Ca3Pd4Al7 (C2/m) by DFT-r2SCAN => volume 18.6 Å3/atom
Hf-Fe-Bi compound Hf6FeBi2 (No. 189) by DFT-r2SCAN => volume 21.4 Å3/atom
francium yttrium silver chloride (Fr2YAgCl6) (No. 225) by r2SCAN+rVV10 => volume 30.4 Å3/atom
Sr2NiIrZn6 (R-3m) by DFT-r2SCAN => volume 20.2 Å3/atom
scandium chromium cobalt boride (Sc2CrCo5B2) (No. 127) by DFT-r2SCAN => volume 11.2 Å3/atom
barium manganese fluoride (Ba2MnF6) (No. 164) by r2SCAN+U => volume 15.1 Å3/atom
C16H20O3S (No. 9) by r2SCAN+rVV10 => volume 9.0 Å3/atom
Nb-Mo-Ir compound NbMoIr6 (No. 187) by DFT-r2SCAN => volume 14.6 Å3/atom